1. a 6-atom Sb cluster on α-cristobalite SiO2(101) with 2.4 OSiMe3 and 2.4 OH per nm², lowest form found, unreacted with the surface: HSE06+D3(BJ)//r2SCAN+rVV10 (remark: the same calculation in r2SCAN+rVV10 missed its lab check; may include a change of the surface itself) binding energy per atom relative to free atoms (positive = bound) 2.44 eV, dissociation energy into adsorbed 4-atom and 2-atom clusters 1.45 eV
2. Ni_4 on clean Si(100)-p(2×2) with buckled dimers, lowest total energy among the structures sampled, no cluster-surface reaction: r2SCAN+rVV10 in VASP (remark: this method missed its lab check; an atom lies within the surface; the lowest form lies wholly beneath the top layer; rests on an intact structure that is metastable against reacting with the surface; the flat form may be barely stable, or a saddle; the flat form isn't level) binding energy per atom relative to free atoms (positive = bound) 4.89 eV
3. supported Nb_2 cluster on bare WC(0001), W-terminated, lowest total energy among the structures sampled, no cluster-surface reaction: PBEsol (remark: the same calculation in r2SCAN+rVV10 missed its lab check; the program warned about an electronic state) binding energy per atom relative to free atoms (positive = bound) 6.82 eV
4. Rh(111)-supported Nb6 cluster, lowest total energy among the structures sampled, no cluster-surface reaction: PBEsol (remark: the same calculation in r2SCAN+rVV10 missed its lab check; the program warned about an electronic state) binding energy per atom relative to free atoms (positive = bound) 7.44 eV
5. 1T-PtSe₂-monolayer-supported Sb4 cluster, lowest total energy among the structures sampled, no cluster-surface reaction: rev-vdW-DF2 (remark: the same calculation in r2SCAN+rVV10 missed its lab check) binding energy per atom relative to free atoms (positive = bound) 2.57 eV, dissociation energy into adsorbed 2-atom and 2-atom clusters 2.54 eV
6. a 4-atom Pt cluster on bare RuAl(110), lowest form found, unreacted with the surface: PBEsol (remark: the same calculation in r2SCAN+rVV10 missed its lab check; a larger cell may hold a lower, longer shape; the program warned about an electronic state) binding energy per atom relative to free atoms (positive = bound) 6.29 eV
7. Sn_4/F-TiN(111) (full F layer on the next N sites), lowest total energy among the structures sampled, no cluster-surface reaction: PBEsol (remark: the same calculation in r2SCAN+rVV10 missed its lab check; the program warned about an electronic state; an idealized termination) binding energy per atom relative to free atoms (positive = bound) 2.53 eV
8. Nb_4 on clean Ge(100)-p(2×2) with buckled dimers, lowest total energy among the structures sampled, no cluster-surface reaction: rev-vdW-DF2 (remark: the same calculation in r2SCAN+rVV10 missed its lab check; an atom lies within the surface; the program warned about an electronic state; the flat form isn't level) binding energy per atom relative to free atoms (positive = bound) 6.55 eV
9. Nb_6 cluster on the clean TiC(100) surface, lowest total energy among the structures sampled, no cluster-surface reaction: PBEsol (remark: the same calculation in r2SCAN+rVV10 missed its lab check; the program warned about an electronic state) binding energy per atom relative to free atoms (positive = bound) 6.62 eV
10. Sn2 on θ-TaN(0001) terminated by a full NH layer in place of the next N, lowest total energy among the structures sampled, no cluster-surface reaction: PBEsol (remark: the same calculation in r2SCAN+rVV10 missed its lab check; the program warned about an electronic state; an idealized termination) binding energy per atom relative to free atoms (positive = bound) 2.39 eV
11. 2-atom Ru cluster on hydroxylated monoclinic HfO₂(1̄11), with 2.3 terminal OH and 2.3 bridging OH per nm², lowest total energy among the structures sampled, no cluster-surface reaction: HSE06+D3(BJ)//r2SCAN+rVV10 (remark: the same calculation in r2SCAN+rVV10 missed its lab check; rests on an intact structure that is metastable against reacting with the surface) binding energy per atom relative to free atoms (positive = bound) 2.62 eV
12. 4-atom Zn cluster on clean beta-phase Si₃N₄(0001), lowest total energy among the structures sampled, no cluster-surface reaction: HSE06+D3(BJ)//r2SCAN+rVV10 (remark: the same calculation in r2SCAN+rVV10 missed its lab check; the surface is metastable, as it has a lower form) binding energy per atom relative to free atoms (positive = bound) 1.93 eV, dissociation energy into adsorbed 2-atom and 2-atom clusters 0.70 eV